Ir(Me-amd)(CO)2 adsorbed on Ir(111) precovered with 6.2 CH3 per nm² (1.61 nm² cell, Me-amd: N,N'-dimethylacetamidinate) was studied in rev-vdW-DF2, where its maximum C-O bond length within the adsorbate equals 1.19 angstrom. Nb(CH3)3Cl2 + CH3OH → Nb(CH3O)(CH3)2Cl2 + CH4 (gas-phase protonolysis) was studied in ωB97M-V//ωB97X-D3(BJ) (remark: this method missed its lab check on activation energies), where its 298 K activation enthalpy for the singlet channel measured from the separated-reactant asymptote equals 30.5 kJ mol⁻¹. layered hexagonal (held flat) AlN with Zn on 8.33% of the cation sites and Ti on 8.33% of the cation sites (clamped to the wurtzite phase's (0001) plane at -1% biaxial strain, one quasi-random Al40Zn4Ti4N48 cell) was studied in r2SCAN (remark: not checked against measurements), where its energy above the wurtzite film equals 434.4 meV per formula unit. Within r2SCAN+rVV10, the etch step *RuF3 + *F → RuF4(g) (the Ru is an adatom, and takes F from the terrace) on RuAl(110) surface carrying 4.0 F atoms per nm² on its terrace (1.00 nm² surface cell) (remark: not checked against measurements; r2SCAN+rVV10's magnetism here may be an artefact; the open-shell product is less sure) is found to have a net reaction energy after product desorption of 5.73 eV and an E_des of the gaseous product of 4.69 eV.